DFT results

According to DFT (r2SCAN), an O atom (bonded to 4 In; 4.00 Å from the defect) at interstitial H (charge -1; as a hydroxyl; nearest metals In at 2.6 Å, Zn at 2.7 Å, In at 2.7 Å, In at 2.7 Å and Zn at 2.8 Å) in a-In-Zn-O (cation ratio In:Zn = 2:1) (remark: not checked against measurements; a learned potential made the glass; it may ionize in a larger cell; metals trap two of the electrons, and in HSE06 such forms are almost never as stable as charge +1; without the cell's charged background, about 0.2 eV higher per unit of positive charge; with the core hole its sign may differ) has an initial-state O 1s binding-energy shift (relative to its element's mean in the defect-free film) of 0.17 eV and an initial-state O 1s binding-energy shift (relative to the same atom without the defect) of 0.16 eV.

According to PBEsol ΔSCF on HSE06 geometries, an added C atom (bonded to 1 O at 1.36 Å, 1 C at 1.45 Å and 1 Si at 1.95 Å; 0.4 Å into the amorphous SiO2 from the interface at the C face (000-1) of 4H-SiC) at interstitial C (charge -1; spin moment 1 μB; 0.4 Å into the amorphous SiO2 from the interface at the C face (000-1) of 4H-SiC) in a stack of SiO2 on the polar faces of 4H-SiC (model 3) (remark: atoms' shifts narrowly missed their lab check; one small model of the interface; a lower structure may be missing; includes this model's interface dipole) has an initial-state part of the C 1s shift (relative to the mean line inside the 4H-SiC without the defect) of 1.21 eV and a final-state (screening) part of the C 1s shift (relative to the mean line inside the 4H-SiC without the defect) of 0.19 eV.

According to DD-RSH-CAM, a Hf atom occupying an In lattice site (Hf_In) in InP (remark: this method missed its lab check) has a highest stable charge of 1 e and a lowest stable charge of 0.00 e.

At the RPBE ΔSCF on r2SCAN+rVV10 geometries level, a C atom (bonded to O and Ru) of intact adsorbed tricarbonyl(2,3-dimethylbutadiene)ruthenium on O-covered Mo(110) (0.50 ML, threefold sites, 2×1) (coverage 0.89 per nm²) (remark: not checked against measurements; at best metastable, as a reacted form is lower) shows a core-level C 1s binding-energy shift (relative to C bonded to O and Ru in gaseous Ru(dmbd)(CO)3, after adding the adsorbate-free surface's work function) of -1.46 eV.

At the DFT (r2SCAN) level, a Ga atom (bonded to 4 O and 1 H; to 5 O without the defect; 1.98 Å from the defect) at an O vacancy holding one H (charge -1; as H on metal; the missing O was bonded to 3 Ga; nearest metals Ga at 1.4 Å, Zn at 2.0 Å, Ga at 2.3 Å, Zn at 3.0 Å and Ga at 3.2 Å) in amorphous In-Ga-Zn-O (In:Ga:Zn = 1:2:1) (remark: such values missed their lab check; a learned potential made the glass; metals trap two of the electrons, and in HSE06 such forms are almost never as stable as charge +1) shows a quadrupole coupling C_Q of ⁷¹Ga of -20.4 MHz and a field-gradient asymmetry η of 0.76.

At the r2SCAN+rVV10 level, antipolar orthorhombic (Pbca) HfO2 doped with 18.8 cat.% Fe, charge-compensated by oxygen vacancies on 4.69% of the O sites (stress-free, one quasi-random Hf26Fe6O61 cell) shows a mean Bader charge of Fe of 1.85 e, a mean Bader charge of Hf of 2.72 e and a mean Bader charge of O of -1.34 e.

According to DFT-PBEsol, Ti cluster with 3 atoms on Ir(111) (lowest form found, unreacted with the surface) (remark: the same calculation in r2SCAN+rVV10 missed its lab check) has a binding energy per atom against isolated adatoms (positive if bound) of -0.31 eV, an energy to detach one atom as an isolated adatom of -0.49 eV, an energy per atom relative to the bulk metal of -1.05 eV and a binding energy per atom against free atoms (positive if bound) of 6.87 eV.

According to DFT (r2SCAN), Al on Ga's site with added H near the interface of amorphous SiO2 on amorphous InGaZnO4 (model 2) (6.4 Å into the amorphous InGaZnO4 from interface 1) (remark: one site in one model; shallow levels aren't counted) has a stable charge across the gap of amorphous InGaZnO4 of 1 e.

At the r2SCAN ΔSCF level, Ge on Si's site next to a vacancy of O in α-quartz SiO2 [P3221] (charge +2, atom: Ge with 3 O at 1.67 to 1.69 Å, part of the defect) (remark: such values missed their lab check; an unsure alignment) shows a core-level Ge 2p binding-energy shift (relative to Ge on Si's site at charge 0) of 2.93 eV and an initial-state part of the Ge 2p shift (relative to Ge on Si's site at charge 0) of 3.10 eV.

At the DFT (r2SCAN) level, an O atom (bonded to 1 In and 3 Zn; 2.89 Å from the defect) at interstitial H (charge -1; as H on metal; nearest metals Zn at 1.7 Å, In at 1.8 Å, In at 3.1 Å, Zn at 3.1 Å and In at 3.3 Å) in a-In-Zn-O (cation ratio In:Zn = 1:1) (remark: not checked against measurements; a learned potential made the glass; usually not the lowest form at this charge; includes a lasting rearrangement of the glass; without the cell's charged background, about 0.2 eV higher per unit of positive charge; with the core hole its sign may differ) shows an initial-state O 1s binding-energy shift (relative to its element's mean in the defect-free film) of -0.01 eV and an initial-state O 1s binding-energy shift (relative to the same atom without the defect) of -0.09 eV.

According to HSE06 on r2SCAN geometries, Sc substituting for Zn at the I2 intrinsic stacking fault on (0001) in ZnO [P6_3mc] (charge +1) (remark: not checked against measurements) has a segregation energy (on the site nearest the fault plane, negative if bound, from the side of the polar fault on which the guest's energy is lower) of 0.140 eV and a segregation energy (on the lowest site near the fault, negative if bound, from the side of the polar fault on which the guest's energy is lower) of -0.007 eV.

According to PBE0-D3(BJ) on r2SCAN+rVV10 geometries, one Xe atom in a-SiN:H ([H] = 20 at.%, cell composition Si44N62H26) (at one cell's lowest site, centred 2.17 Å from the nearest atom of the undisturbed glass, closest contact Xe to H 2.53 Å) (remark: not checked against measurements; the glass is a bond-switching model) has a solution energy (from the free gas, negative if bound) of 0.72 eV.

At the ωB97M-V//ωB97X-D3(BJ) level, the gas-phase dissociative electron attachment e⁻ + MoO(OH) → Mo(OH)⁻ + O (remark: not checked against measurements) shows a thermochemical threshold energy at 0 K of 5.77 eV.

At the r2SCAN on HSE06 geometries level, interstitial F next to interstitial H in monoclinic ZrO2 [P21/c] (charge -1, spin 1/2, about C1 symmetry, nucleus: Zr with 7 O at 2.06 to 2.28 Å, 3.34 Å from the atom with the most spin) (remark: this charge is never the stable one) shows a net spin on the atom (in its Voronoi cell) of 0.038 electrons.

At the DFT-PBEsol level, an isolated Pt adatom on Pt(111) biaxially compressed by 3% (remark: the same calculation in r2SCAN+rVV10 missed its lab check on metal adatoms) shows an adsorption energy from the free atom (negative if bound) of -4.797 eV.

According to DLPNO-CCSD(T)/CBS//B3LYP-D4 plus ωB97M-V/SMD solvation, rupture of the Si–O linkage of Si(OH)3-OSiH3 (a molecular model of SiO2) on attack by HF together with HCl in water (3 further explicit waters, etchant at 1 mol/L, its parts already together, associative path) (remark: this method missed its lab check; the change with temperature is unreliable) has a log10 of the Eyring rate per bond in s⁻¹ (80 °C, 1 mol/L of preassociated etchant) of 2.0.

At the r2SCAN+rVV10//rev-vdW-DF2 level, the reaction CH3OH* → CH3* + OH* on Ni/Si-terminated NiSi(111) (remark: the same calculation in rev-vdW-DF2 missed its lab check) shows an activation barrier from the adsorbed reactant of 0.86 eV and an energy of the transition state relative to the gas-phase reactant of -0.18 eV.

At the ωB97X-D3(BJ) level, the reactant complex of the gas-phase ligand exchange Ru(Me-amd)2(CO)2 + Al(CH3)3 → Ru(Me-amd)(CH3)(CO)2 + Al(Me-amd)(CH3)2 (singlet; Me-amd: N,N'-dimethylacetamidinate) shows an entropy at 298 K and 1 bar relative to the separated reactants of -218.9 J/(mol K) and a total Hirshfeld charge on the first reactant's atoms of 0.38 e.

At the PBE0-D3(BJ)//ωB97X-D3(BJ) level, gaseous OsMe⁻ (triplet, anion of: methylosmium) (remark: the singlet is spin-contaminated, so the true gap is probably about twice this; a ground state's spin is unsure) shows an electronic energy of the singlet relative to the triplet of 0.45 eV.

At the transition-state theory on HSE06-D3(BJ)//r2SCAN+rVV10 level, the reaction [C5HF6O2]* + HfCp(NMe2)3 → NMe2* + [C5HF6O2]Hf(C5H5)(NMe2)2* (HfCp(NMe2)3 = (cyclopentadienyl)tris(dimethylamido)hafnium) at a full inhibitor layer of hexafluoroacetylacetone (enol) (bound by Hhfac + OH* → C5HO2F6* + H2O; 2.5 per nm²), less one molecule per cell, on a-HfO2 with a surface OH coverage of 6.7 per nm² (1.19 nm² cell, gas at 10 Pa) (remark: not checked against measurements; from a constrained structure, not a true saddle; one patch of a glass that a learned potential made; the product can fall back, so it assumes a further step that takes 1 s; the reference layer relaxed to a lower form; with estimated vibrations) shows a log10 of the net rate per site in s⁻¹, ignoring competing reactions (150 °C) of -23.0, a log10 of the net rate per site in s⁻¹, ignoring competing reactions (250 °C) of -20.0 and a log10 of the net rate per site in s⁻¹, ignoring competing reactions (350 °C) of -19.2.

At the r2SCAN on r2SCAN+rVV10 geometries level, a surface Al atom (bonded to 6 Ru and 4 Al, and to Cl and W of the adsorbate; level with the adsorbate-free surface's top heavy atom) beside reacted WOCl4 (split into Cl3OW (on Al and Ru) and Cl (on Al and Ru)) on bare RuAl (110) substrate (coverage 1.00 per nm²) (remark: other products may be lower) shows a Bader charge of Al (ground state) of 1.96 e and a Bader charge of Al (with the core hole, counting its charge) of 0.60 e.

At the HSE06 on r2SCAN geometries level, an O atom (bonded to 2 Ga and 1 Zn; 3.90 Å from the defect) at interstitial H (charge +1; as a hydroxyl; nearest metals Zn at 2.2 Å, Zn at 2.4 Å, Zn at 2.4 Å, Ga at 2.6 Å and Zn at 2.8 Å) in amorphous In-Ga-Zn-O (In:Ga:Zn = 1:3:6) (remark: such values missed their lab check; a learned potential made the glass; includes a lasting rearrangement of the glass) shows a quadrupole coupling C_Q of ¹⁷O of 5.23 MHz.

According to DFT-PBEsol, wurtzite GaN with Mg on 8.33% of the cation sites and Zr on 8.33% of the cation sites (stress-free, one quasi-random Ga40Mg4Zr4N48 cell, single domain) (remark: not checked against measurements) has a piezoelectric constant e33 of 1.24 C/m², a piezoelectric constant e31 of -0.49 C/m², a piezoelectric constant e15 of -0.30 C/m² and a piezoelectric constant e31,f of a clamped film of -0.91 C/m².

At the r2SCAN-D4//ωB97X-D3(BJ) level, the gas-phase dissociative electron attachment e⁻ + LaH(OMe)2 → LaH(OMe)⁻ + OCH3 (remark: not checked against measurements) shows a thermochemical threshold energy at 0 K of 4.03 eV.

At the r2SCAN+rVV10 level, a free-standing (111) film of 5 cation layers cut from non-polar orthorhombic (Pbcn) Hf0.5Zr0.5O2 (indexed on a 4.9 × 5.7 × 5.2 Å cell, Hf and Zr in alternate planes, with 2 H2O taken up on each face per 48 Å² cell) (remark: not checked against measurements; sensitive to the arrangement of H) shows a mean bond length of O bound to 2 cations (at the face with the higher vacuum level) of 2.00 Å, a mean Bader charge of O bound to 2 cations (at the face with the higher vacuum level) of -1.29 e, a mean bond length of O bound to 3 cations (at the face with the higher vacuum level) of 2.12 Å, a mean Bader charge of O bound to 3 cations (at the face with the higher vacuum level) of -1.35 e, a mean bond length of OH bound to 1 cation (at the face with the higher vacuum level) of 2.02 Å and a mean Bader charge of OH bound to 1 cation (at the face with the higher vacuum level) of -0.67 e.

According to LC-ωPBE-D3(BJ)/SMD//B3LYP-D4 with no outer waters and a literature proton hydration energy, the aqueous equilibrium [TiF3(OH)(H2O)2] ⇌ [TiF3(OH)2]⁻ + H2O + H⁺ (remark: the same calculation in ωB97M-V/SMD missed its lab check; the method's mean absolute error on like measurements is 4.1 log units) has a pKa at 25 °C of 4.9.

At the LAK on r2SCAN geometries level, rhombohedral InGaZnO4 (R3m) with S substituting for 6.25% of the O (3.1×10²¹ dopants per cm³) (crystal with Ga and Zn in separate layers, periodic array of neutral dopants, site beside 1 Ga and 3 Zn, at the undoped r2SCAN lattice, site symmetry 3m, no spin-orbit coupling) (remark: not checked against measurements; another form is close in energy, and other methods may prefer it) shows a number of free carriers per dopant in the host's bands of 0.00.

According to LAK on r2SCAN geometries, an O atom (bonded to 1 Ga and 2 Zn; 3.64 Å from the defect) at interstitial H (charge +1; as a hydroxyl; nearest metals Ga at 2.4 Å, In at 2.7 Å, Ga at 3.3 Å, Zn at 3.5 Å and Ga at 3.7 Å) in amorphous InGaZnO4 of low density (4.75 g/cm³) (remark: such values missed their lab check; a learned potential made the glass) has a quadrupole coupling C_Q of ¹⁷O of 4.36 MHz.

At the DD-RSH-CAM level, a P atom occupying an O lattice site (P_O) in ferroelectric TaLiO3 [R3c] (remark: an unsure finite-size correction; this method missed its lab check) shows a transition level above valence band (+7/+3) of 3.96 eV and a transition level below conduction band (+7/+3) of 2.67 eV.

At the RPBE ΔSCF on r2SCAN+rVV10 geometries level, a Si atom (bonded to H and 3 C) of intact adsorbed SiHMe3 on bare Cu(111) surface (coverage 1.14 per nm²) (remark: its lab check passed, but had no case like this) shows a core-level Si 2p3/2 binding energy (from the Fermi level, calibrated to one measured line) of 100.28 eV.

At the DFT (r2SCAN) level, Si substituting for Ni at the metastable form of the coincidence interface of Si-terminated NiSi2(111) with N-terminated TiN(111) (substituting on the most open Ni site, one antisite atom per 0.88 nm², matched at 7:12 surface cells, rotated by 10.9°, TiN strained by -2.8% and -2.8%) (remark: not checked against measurements; an idealized interface, with no sites tried inside the TiN; the clean interface may be only metastable) shows a segregation energy from a substitutional site in bulk NiSi2 (negative if bound) of -1.48 eV.

At the hybrid DFT (HSE06) level, V_O near the interfaces of a Hf0.5Zr0.5O2/SiO2 bilayer on Si(001) (3.7 Å into the amorphous Hf0.5Zr0.5O2 from interface 3, the second interface of SiO2 with Hf0.5Zr0.5O2, at a site bonded to 2 Hf + 1 Zr) (remark: one site in one model) shows a net spin moment (charge state 0) of 0.00 μB and a shortest distance across the vacancy, Hf-Hf (charge state 0) of 3.12 Å.